Computed values

Formula, Case, Functional, Distance between Fe and its nearest neighbor C in the +2 charge state [Å], "Fe off-site displacement, q = +2 [Å]", Distance between Fe and its nearest neighbor C in the +1 charge state [Å], "Fe off-site displacement, q = +1 [Å]", Distance between Fe and its nearest neighbor C in the 0 charge state [Å], "Fe off-site displacement, q = 0 [Å]"
β-SiC, Si-site Fe, DFT-HSE06, 1.89, 0.01, 1.93, 0.01, 1.97, 0.01